Task: estimate the r²SCAN result for Co₂RuY₂ (C2/c).
Answer: shear modulus 33.3 GPa, Young's modulus 90.0 GPa, Poisson ratio 0.35, density 7.14 g/cm³, hydrostatic bulk modulus 98.8 GPa and universal anisotropy index 0.97

Q: What does r²SCAN give for cryolite-type Cl₆Na₃Sc?
A: The electrons per atom (filled shells, Sc 3d) is 1.5, the electrons per atom (filled shells, Cl 3p) is 5.6 and the band centre from the valence band top (filled shells, Cl 3p) is -1.13 eV.

Q: What does r²SCAN give for tetragonal spinel Cu₂GeO₄?
A: The elastic constant (C11) is 350 GPa, the elastic constant (C12) is 127 GPa, the elastic constant (C13) is 74.0 GPa, the elastic constant (C33) is 69.5 GPa, the elastic constant (C44) is 44.4 GPa and the elastic constant (C66) is 68.1 GPa.

Q: What does r²SCAN give for Bi₃EuO₁₆V₄ (P-4m2)?
A: The formation energy is -2.33 eV/atom.

Q: What does r2SCAN+rVV10 give for Ge₃I₈Sn (R-3m)?
A: The formation energy is -0.35 eV/atom.

Q: What does HSE06 give for Ag₃CuI₄ (I-42m)?
A: The theoretical band gap is 2.43 eV.

Task: estimate the r²SCAN result for Ag₅InMg₂ (Pbam).
Answer: permittivity at 633 nm (ε1) -17 and permittivity at 633 nm (ε2) 15

Q: What does r²SCAN give for Al₅Au₃Sr₂ (Ibam)?
A: The bulk modulus is 76 GPa.

Task: estimate the r2SCAN+rVV10 result for Ra(OH)₂·H₂O (Pmc2₁).
Answer: theoretical band gap 4.33 eV

Task: estimate the HSE06 result for Ac₂IrO₈Rb (P2/m).
Answer: sizes of the largest moments within atomic spheres (Ir) 0.75 μB and sizes of the largest moments within atomic spheres (O) 0.30 μB

Task: estimate the r2SCAN+rVV10 result for CuSe₃Te (P-1).
Answer: bulk modulus 21 GPa

Task: estimate the r²SCAN result for Co₄Fe₃Ir (P4/mmm).
Answer: mean interband ε2 from 800 to 2500 nm 33

Q: What does r2SCAN+rVV10 give for AsCsGaH (P3m1)?
A: The hole mass (in the ab plane) is 0.44 m_e and the hole mass (along c) is 4.3 m_e.

Task: estimate the r²SCAN result for Ca2MgNi9 (R-3m).
Answer: states at the Fermi level 0.71 per eV per atom

Task: estimate the r2SCAN shifted to the HSE06 gap result for O₆RuTaZn (P4₂nm).
Answer: refractive index at 589 nm (across c) 2.94 and refractive index at 589 nm (along c) 2.87

Q: What does r2SCAN+U+rVV10 give for Cs3TlMn2Cl8 (P-3m1)?
A: The electron mass (in the ab plane) is 2.8 m_e and the electron mass (along c) is 15 m_e.

Q: What does r²SCAN give for As₅ScZr₄ (Immm)?
A: The states at the Fermi level per eV per atom of its element (Sc 3d) is 0.50, the states at the Fermi level per eV per atom of its element (Zr 4d) is 0.81, the states at the Fermi level per eV per atom of its element (As 4s) is 0.008 and the states at the Fermi level per eV per atom of its element (As 4p) is 0.11.

Task: estimate the r²SCAN result for GaNi₉Zr₂ (P4/mmm).
Answer: quadrupole coupling size (Ga) 2.07 MHz and highest NQR line (Ga) 1.04 MHz

Task: estimate the HSE06 result for C₁₄H₁₂N₄O₃ (P-1).
Answer: theoretical least direct gap 4.07 eV and theoretical band gap with spin-orbit coupling 4.07 eV

Task: estimate the r²SCAN result for Al₈Cu₄Pr (I4/mmm).
Answer: colour CIELAB (L*) 83, colour CIELAB (a*) 1, colour CIELAB (b*) -2 and colour CIELAB (C*) 3

Task: estimate the r2SCAN+rVV10 result for Au₆Cs₄S₅ (P31m).
Answer: bulk modulus 17 GPa

Q: What does r2SCAN+rVV10 give for C₂₀H₂₂N₂O (P1)?
A: The electrons per atom (filled shells, C 2p) is 2.8, the band centre from the valence band top (filled shells, C 2p) is -5.20 eV, the electrons per atom (filled shells, H 1s) is 0.7, the band centre from the valence band top (filled shells, H 1s) is -5.91 eV, the electrons per atom (filled shells, O 2p) is 4.7 and the band centre from the valence band top (filled shells, O 2p) is -3.07 eV.

Q: What does r²SCAN give for Sc4PTe2S (P2/m)?
A: The elastic constant (C44) is 64.0 GPa, the elastic constant (C55) is 63.5 GPa, the elastic constant (C66) is 56.2 GPa, the elastic constant (C15) is -17.5 GPa, the elastic constant (C25) is 17.2 GPa and the elastic constant (C35) is -0.2 GPa.

Task: estimate the r²SCAN result for AuCuPt₂Sc₄ (R-3m).
Answer: mean Bader charge (Sc) 1.64 e, mean Bader charge (Pt) -2.06 e, mean Bader charge (Cu) -0.91 e and mean Bader charge (Au) -1.54 e